Q: What does DFT-LDA give for a neutral Co_Al center in beta-cobalt aluminide (simulation box of 32 atoms)?
A: The density of states N(E) averaged over approximately E_F ± 0.4 eV is 0.620 states/eV per atom, the spin polarization near the Fermi level is -14.56 %, the total spin moment per cell is 2.458 Bohr magnetons and the max. atomic spin moment m_s is 1.383 Bohr magnetons.

Q: What does r2SCAN meta-GGA give for a B_N center (site 1 of 3) in ordered Zr0.2Ti0.8N (space group R-3m) (B doping level: 5%)?
A: The density of states N(E) averaged over approximately E_F ± 0.4 eV is 0.378 states/eV per atom.

Q: What does DFT (PBE) give for a Ga_Zn center (next to 2 Ge, 4 Ti and 6 Zn) in Ti2Zn3Ge3 (space group C2/m) (Ga doping level: 16.7%)?
A: The density of states N(E) averaged over approximately E_F ± 0.4 eV is 0.373 states/eV per atom.

Task: estimate the DFT (PBE) result for WVSi4 (space group P-1).
Answer: density of states N(E) averaged over approximately E_F ± 0.4 eV 0.316 states/eV per atom

Task: estimate the DFT (PBE) result for a neutral Si_Ge center in Si3CGe2 (space group I-4m2) (simulation box of 30 atoms).
Answer: density of states N(E) averaged over approximately E_F ± 0.4 eV 0.068 states/eV per atom

Q: What does DFT (PBEsol) give for HfZr3N4 (space group P-1)?
A: The density of states N(E) averaged over approximately E_F ± 0.4 eV is 0.320 states/eV per atom.

Q: What does DFT (PBE) give for MoTaN2 (space group P-3m1)?
A: The density of states N(E) averaged over approximately E_F ± 0.4 eV is 0.391 states/eV per atom.

Q: What does DFT-LDA give for a neutral Ir_Au center in Ag2AuIr (space group Pmm2) (simulation box of 32 atoms)?
A: The density of states N(E) averaged over approximately E_F ± 0.4 eV is 0.695 states/eV per atom.

Task: estimate the PW91 result for ordered Hf0.625Zr0.375Si (space group C2).
Answer: density of states N(E) averaged over approximately E_F ± 0.4 eV 0.325 states/eV per atom

Q: What does vdW-DF give for an Ag_Mo center in MoWNb (space group P3m1) (Ag doping level: 16.7%)?
A: The density of states N(E) averaged over approximately E_F ± 0.4 eV is 0.676 states/eV per atom.

Task: estimate the DFT-LDA result for Sn substituting for Bi in CdGeBi2 (space group P-4m2) (12.5% Sn).
Answer: density of states N(E) averaged over approximately E_F ± 0.4 eV 0.427 states/eV per atom

Q: What does WC give for a free-standing 2D crystal of ordered AlTa0.5Nb0.5Te4?
A: The density of states N(E) averaged over approximately E_F ± 0.4 eV is 0.395 states/eV per atom.

Task: estimate the PBE+D3 result for Ag7In3 (space group P3m1).
Answer: density of states N(E) averaged over approximately E_F ± 0.4 eV 0.325 states/eV per atom

Q: What does PBE+D3(BJ) give for a neutral Pt vacancy (next to 2 S, 4 Se and 2 Ta) in TaPt3S2Se6 (space group Pm) (36-atom cell)?
A: The density of states N(E) averaged over approximately E_F ± 0.4 eV is 0.267 states/eV per atom.

Task: estimate the DFT (PBE) result for InHf3N4 (space group Pm-3m).
Answer: density of states N(E) averaged over approximately E_F ± 0.4 eV 0.288 states/eV per atom

Task: estimate the DFT (PBE) result for AgYGe (space group P31m).
Answer: density of states N(E) averaged over approximately E_F ± 0.4 eV 0.183 states/eV per atom